| formula | space group | theory | 11 component of the elastic stiffness tensor in Voigt notation [GPa] | 12 component of the elastic stiffness tensor in Voigt notation [GPa] | 13 component of the elastic stiffness tensor in Voigt notation [GPa] | 33 component of the elastic stiffness tensor in Voigt notation [GPa] | 44 component of the elastic stiffness tensor in Voigt notation [GPa] | 66 component of the elastic stiffness tensor in Voigt notation [GPa] |
|---|---|---|---|---|---|---|---|---|
| ZnInAlSe₄ | I-4 | r2SCAN+rVV10 and r2SCAN | 60.2 | 28.8 | 35.1 | 60.4 | 33.9 | 29.8 |